Simulation summary

formula	symmetry	system	theory	strain normal to the (0001) plane [%]
HfPtSe4	P-3m1	-0.75% biaxial strain in the (0001) plane	rev-vdW-DF2	0.711
TaVSn$_{2}$S$_{6}$TeSe	P3m1	under biaxial strain of +1.6% in the (0001) plane	rVV10	-1.174
Y$_{2}$Sc$_{5}$N$_{7}$	R$\bar{3}$m	under biaxial strain of +2% in the (0001) plane	LDA	-1.016
Ag$_{3}$AuI$_{4}$	P3m1	under biaxial strain of -1% in the (0001) plane	PBE+D3(BJ)	0.697